[harmonic transition-state theory on RPBE//rev-vdW-DF2] the reaction MoI* → Mo* + I* on Si-terminated hexagonal MoSi2(10-11) (remark: the surface itself rearranges; the saddle is mainly another motion than the bond's breaking): log10(k_1/s⁻¹), forward step, T = 200 °C = 0.1, log10(k_1/s⁻¹), forward step, T = 300 °C = 2.3, log10(k_1/s⁻¹), forward step, T = 400 °C = 3.8, log10 of the site-normalized backward rate constant in s⁻¹ at unit coverages, 300 °C = 10.1
[optB88-vdW//rev-vdW-DF2] the reaction CH2CHCHCH* → CH2CHCHC* + H* on Rh(111) (remark: the same calculation in rev-vdW-DF2 missed its lab check): activation energy (E_a) relative to the adsorbed reactant state = 0.47 eV
[HSE06 on r2SCAN geometries] amorphous In-Ga-Zn oxide (In:Ga:Zn = 2:1:2), O atom (bonded to 2 In and 1 Zn; 3.01 Å from the defect) at an O vacancy holding one H (charge +1; as H on metal; the missing O was bonded to 3 In and 1 Zn; nearest metals Zn at 1.8 Å, In at 2.2 Å, In at 2.4 Å, In at 2.6 Å and In at 3.2 Å) (remark: such values missed their lab check; a learned potential made the glass): ¹⁷O quadrupole coupling constant (C_Q) = 4.33 MHz
[DLPNO-CCSD(T)/CBS//B3LYP-D4 plus ωB97M-V/SMD solvation] Ge–Si bond oxidation in GeH₃-SiH₃ (SiGe model cluster) by aqueous HO₂⁻, 3 further explicit waters, etchant at 1 mol/L, multistep oxidation (remark: this method missed its lab check; ωB97M-V's barriers for Ge and SiGe are far above those from measured etch rates): free energy of activation ΔG_act (25 °C, max. rise from reactants or any prior minimum) = 37.8 kJ mol⁻¹, log10(k_Eyring/s⁻¹) per bond at 25 °C with 1 mol/L etchant = 6.2
[r2SCAN+rVV10] polar orthorhombic (Pca21) Hf0.5Zr0.5O2, (001) film at +2% biaxial strain, one quasi-random Hf16Zr16O64 cell, single domain, axis 1 the long one and 3 along the polarization as counted from fluorite (remark: not checked against measurements): elastic tensor component C44 = 88 GPa, elastic tensor component C55 = 76 GPa, elastic tensor component C66 = 110 GPa
[DFT (r2SCAN)] amorphous indium gallium zinc oxide with an atomic ratio of In:Ga:Zn = 3:1:1, O atom (bonded to 4 In; 3.34 Å from the defect) at an O vacancy (charge 0; the missing O was bonded to 4 In; nearest metals In at 1.9 Å, In at 2.0 Å, In at 2.6 Å, In at 2.6 Å and In at 3.6 Å) (remark: such values missed their lab check; a learned potential made the glass): ¹⁷O quadrupole coupling constant (C_Q) = 2.72 MHz, quadrupole asymmetry parameter η = 0.47
[DFT (LDA)] coherent rutile TiO₂/SnO₂ multilayer with periodic (110) stacking, 2 and 1 cation planes in turn, stress-free, space group P2/m, the ideal rutile cell's axes a ≤ b, single domain at 0 K and fixed strain (remark: the same calculation in r2SCAN+rVV10 missed its lab check; the rutile cell can't hold a distortion that may lower it; undoped rutile TiO2 comes out much too soft): dielectric constant κ normal to the layers, averaged over the field range ±1 MV/cm = 34.2, electric-field-induced polarisation along the stacking direction at 1 MV/cm = 2.94 μC/cm2, stored energy density ∫E dP from 0 to 1 MV/cm normal to the layers = 1.47 J/cm³
[HSE06 on r2SCAN geometries] amorphous In-Ga mixed oxide with a molar In-to-Ga ratio of 1:5, Ga atom (neighbours O at 1.82, 1.84, 1.85 and 1.85 Å; nearest metal Ga at 3.01 Å; 4.63 Å from the defect) at an O vacancy (charge +1; the missing O was bonded to 1 In and 2 Ga; nearest metals Ga at 1.9 Å, In at 2.2 Å, Ga at 2.4 Å, Ga at 3.4 Å and Ga at 3.7 Å) (remark: a learned potential made the glass; this form is never the stable one in HSE06): integrated s spin density within the atom's PAW sphere = 0.003 electrons, p component of the local spin magnetization in the PAW sphere = 0.002 electrons, atomic d spin population ρ_d within the PAW radius = 0.001 electrons
[harmonic transition-state theory on optB88-vdW//rev-vdW-DF2] dissociation of CH₂C* into CHC* and H* on N-terminated ε-TaN(101̄1) (remark: the same calculation in rev-vdW-DF2 missed its lab check on barriers): log10(k_1/s⁻¹), forward step, T = 200 °C = 6.9, log10(k_1/s⁻¹), forward step, T = 300 °C = 7.9, log10(k_1/s⁻¹), forward step, T = 400 °C = 8.7, log10 of the site-normalized backward rate constant in s⁻¹ at unit coverages, 300 °C = 3.7
[r2SCAN ΔSCF on r2SCAN+rVV10 geometries] bare tetragonal W2N(001), of the β-Mo2N type, surface W atom (bonded to 3 N; 2.2 Å below the surface's top heavy atom; one of 16 alike) (remark: its lab check passed, but had no case like this; the surface is metastable, as it has a lower form; its calibration, in a metal, may not carry over): E_B(W 4f7/2) (E_F = 0, calibrated to one experimental line) = 31.80 eV
[DFT (LDA)] strontium-doped wurtzite Zn₀.₆₇Mg₀.₃₃O (8.33% of cation sites), stress-free, one quasi-random Zn28Mg16Sr4O48 cell (remark: not checked against measurements): longitudinal bulk acoustic wave velocity along the c axis, open circuit = 6.47 km s⁻¹
[r2SCAN+rVV10] amorphous AlF₃, top Al atom (originally bonded to 5 F) carrying 1 NMe2 (the surface has 1 F fewer), 1.39 nm² cell (remark: one site of one small amorphous model): Bader charge of the Al atom = 2.61 e, total net charge on the ligands (Bader) = -0.76 e, outward shift of the Al atom = 0.06 Å, shortest Al–surface bond length = 1.80 Å, number of surface bonds retained by the Al atom = 3
[HSE06 ΔSCF on r2SCAN geometries] amorphous In-Zn oxide (In:Zn = 1:1), In atom (neighbours O at 2.10, 2.18, 2.18, 2.19, 2.27 and 2.42 Å; nearest metal In at 3.23 Å; 3.53 Å from the defect) at an O vacancy (charge +2; the missing O was bonded to 3 In and 1 Zn; nearest metals In at 2.1 Å, Zn at 2.5 Å, In at 2.6 Å, In at 2.6 Å and In at 3.5 Å) (remark: not checked against measurements; a learned potential made the glass; includes a lasting rearrangement of the glass; without the cell's charged background, about 0.2 eV higher per unit of positive charge): core-electron binding energy shift ΔCEBE of In 3d from the In mean in the defect-free film = -0.34 eV
[r2SCAN+rVV10] HfI₄ over a complete fcc-hollow H adlayer on Ru(0001), coverage 0.99 per nm², intact: minimum non-bonding separation of adsorbate I from surface Ru = 4.07 Å, largest change in Hf-I bond length on adsorption = 0.005 Å
[r2SCAN+rVV10] SiMe3(NHSiMe3) adsorbed on amorphous SiO2 with 4.1 OH per nm², coverage 0.69 per nm², intact (remark: one small patch, and a learned potential made the glass; the surface is metastable, as it has a lower form): total Bader charge summed over the adsorbate atoms, net of nuclear charge = 0.10 e, shift in the local vacuum level above the surface upon adsorption = -0.28 eV
[DFT (r2SCAN)] InGaZnO₄ (amorphous, low density, 5.24 g/cm³), H atom (of a hydroxyl; nearest O at 1.005 and 1.68 Å; its O has Ga at 1.88 Å (which has 4 O), Zn at 1.93 Å (4 O)) at interstitial H (charge +1; as a hydroxyl; nearest metals Ga at 2.5 Å, Zn at 2.5 Å, Zn at 2.9 Å, In at 3.1 Å and In at 3.4 Å) (remark: such values missed their lab check, which had only other elements; a learned potential made the glass): ²H QCC (C_Q) = 0.183 MHz, quadrupole asymmetry parameter η = 0.13
[DFT (PBEsol)] fcc Cu(111) leads across roughly 10 Å of liquid-quenched Ta₂N, the lowest in energy of 3 small samples, listed from the bottom up, close-packed rows parallel, the two leads twinned (remark: the same calculation in r2SCAN missed its lab check; a learned potential made the glass): rigid work of separation at the weakest rigid cut = 3.08 J/m², relaxed W_sep, weakest rigid-cut plane = 2.87 J/m², unrelaxed work of separation of the lower Cu/Ta₂N interface = 3.89 J/m², unrelaxed W_ad, Ta₂N/upper Cu = 3.65 J/m²
[transition-state theory on PBEsol with r2SCAN+rVV10's prefactor] a single Cu adatom at an A step (with a square microfacet) of Ir(111) (remark: the same calculation in r2SCAN+rVV10 missed its lab check on barriers): rate constant k(25 °C) per path for descent of the step by hopping = 4.3e+08 s⁻¹, rate constant k(100 °C) per path for descent of the step by hopping = 2.4e+09 s⁻¹, rate constant k(250 °C) per path for descent of the step by hopping = 1.7e+10 s⁻¹, rate constant k(400 °C) per path for descent of the step by hopping = 5e+10 s⁻¹
[HSE06-D3(BJ)//r2SCAN+rVV10] bare rutile TiO2(110), reaction Ti(OCH3)* + CH3OH(g) → Ti(OCH3)2* + H* (on O) at a top Ti atom (originally bonded to 5 O), 1.15 nm² cell (remark: not checked against measurements; a state may be metastable; sensitive to the slab's thickness): ΔE_uptake of the ligand = -0.11 eV
[B3LYP-D4/C-PCM] intermediate in the aqueous cleavage of the Si-Si bond of Si(OH)3-SiH3 (a cluster model of silicon) by HF, 3 further explicit waters, etchant at 1 mol/L, associative path; at this point: adduct: length of the Si–Si bond to the leaving group = 2.355 Å, length of the new Si-F bond = 1.766 Å, angle between the newly formed bond and the leaving-group bond = 87 degrees
[ωB97M-V//ωB97X-D3(BJ)] the gas-phase dissociation (CH2SiCl2)2⁻ → C2H4Cl3Si2 (SMILES Cl[Si]1C[Si](Cl)(Cl)C1) + Cl⁻, parent molecule: 1,1,3,3-tetrachloro-1,3-disilacyclobutane (remark: not checked against measurements): ΔE_diss(0 K) = 1.78 eV
[rev-vdW-DF2] reaction Ti(CH3CH(CH3)OH)(CH3CH(CH3)O)3N* → Ti(CH3CH(CH3)O)3N* + CH3CH(CH3)OH* on N/Ti-terminated TiN(100) (remark: this method missed its lab check): activation energy (E_a) relative to the adsorbed reactant state = 0.49 eV
[transition-state theory on RPBE//r2SCAN+rVV10] otherwise hydrogen-covered (0001) face of 4H-SiC with bilayer steps, reaction SiCl3CH3(g) → SiCl2CH3* + Cl* (dissociative adsorption; SiCl2CH3 goes to the C atom and Cl to the Si atom) at an atom of a step's edge and the lower terrace's nearest (bare C and bare Si), 2.62 nm² cell (remark: r2SCAN+rVV10 missed its lab check on barriers): log10 of the number of barrier crossings per second per free site from the gas at 1 Torr, 1100 °C = -2.9, log10 of the number of barrier crossings per second per free site from the gas at 1 Torr, 1350 °C = -2.3, log10 of the number of barrier crossings per second per free site from the gas at 1 Torr, 1600 °C = -1.9
[rev-vdW-DF2] hydroxylated monoclinic HfO2(-111), with 2.3 terminal OH and 2.3 bridging OH per nm², band of the skeletal bend at Hf bonded to six O (mixed with the skeletal bend at Mo bonded to five C and O; skeletal bend at Hf bonded to seven O; one mode per cell) at the reacting site after the step Mo(CO)6 → Mo(CO)5* + CO, 1.3 nm² cell (remark: such values missed their lab check in r2SCAN+rVV10; the product may have lower forms; less sure, as it couples to atoms that were held): harmonic frequency = 409 1/cm
[RPBE ΔSCF on r2SCAN+rVV10 geometries] bare Co(0001), S atom (in F4S; bonded to 4 F) of reacted SF6 (split into F4S (on Co) and 2 × F (on Co)), coverage 1.19 per nm² (remark: its lab check passed, but had no case like this; other products may be lower): E_B(S 2p3/2) (E_F = 0, calibrated to one experimental line) = 167.95 eV
[CCSD(T)//ωB97X-D3(BJ)] the gas-phase ion-pair formation e⁻ + SiMe3(NC4H8) → SiMe2(NC4H8)⁺ + CH3⁻ + e⁻, ligand: pyrrolidino (remark: not checked against measurements): thermodynamic threshold (T = 0 K) = 9.11 eV
[r2SCAN+rVV10] initially bare Si0.5Ge0.5(100), with buckled dimers (p(2×2)), after adsorbing 3.3 F per nm², reaction 1/2 F2(g) → F(surface), 1.23 nm² cell (remark: this method missed its lab check on metals; one random arrangement of the alloy): mean ΔE_rxn from zero up to this coverage = -4.67 eV, coverage-averaged reaction energy, 1.6 nm⁻² → this coverage = -4.72 eV
[DFT (r2SCAN)] Σ13 (431)[-111] symmetric tilt grain boundary in fluorite NiSi2: minimum Ni-Ni distance = 2.72 Å, nearest-neighbour Ni–Si spacing (minimum) = 2.20 Å, minimum Si-Si distance = 2.30 Å
[RPBE//rev-vdW-DF2] reaction Hf(Cp)* → Hf* + (Cp)* on Hf/N-terminated HfN(100) (remark: this method puts whole depositions too far uphill; the program warned about an electronic state): ΔE_rxn (species adsorbed separately) = 1.69 eV
[optB88-vdW//rev-vdW-DF2] elementary step AlH(CH₃)₂F* + * → AlH(CH₃)₂* + F* on Al₃Ti(110) with Al termination (remark: the same calculation in rev-vdW-DF2 missed its lab check): activation energy (E_a) relative to the adsorbed reactant state = 0.51 eV
[scalar-relativistic PBE0] two-atom system of uncharged Co and Br in free space, lowest electronic state found, relative to the separate atoms (remark: not checked against measurements): pair potential V(r) at r = 0.6 Å = 843.9 eV, pair potential V(r) at r = 0.7 Å = 490.9 eV, pair potential V(r) at r = 0.8 Å = 289.7 eV, pair potential V(r) at r = 0.9 Å = 169.7 eV, pair potential V(r) at r = 1 Å = 102.5 eV, pair potential V(r) at r = 1.1 Å = 62.97 eV
[RPBE] dangling bond of N3≡Ga• type near the SiO₂ interface with both polar faces of Al₀.₂₅Ga₀.₇₅N, 0.6 Å into the Al0.25Ga0.75N from interface 1, the metal face, (0001), of Al0.25Ga0.75N against SiO2, total charge 0, reaction: Ga• + HCl → Ga-Cl + H (remark: one path at one site in one model; the released atom ends up bonded, not free; an end point may not be fully relaxed; may include a change elsewhere in the stack; more than one step, with one saddle converged; not checked against measurements): relative energy of the transition state (zero: separated neutral dangling bond and HCl gas molecule) = 1.87 eV